Computed values

the lithium beryllium zinc arsenide Li₂BeZnAs₂ [I4̄2d] was studied in r²SCAN, where its formation energy from the elements equals -0.57 eV atom⁻¹.